DFT results

Hf2CoNi in #11 by PBEsol+DMFT → calculated Eg 0.00 eV
Cu6TiIn in #25, superlattice with a 1 + 1 repeat by HSE06 hybrid DFT → calculated Eg 0.00 eV
Pd4Ag2ZnHg in #47, superlattice with a 3 + 3 repeat by HSE12s → calculated Eg 0.00 eV
Ir3PtCoNi in #7, superlattice with a 2 + 2 repeat by HSE06 hybrid DFT → calculated Eg 0.00 eV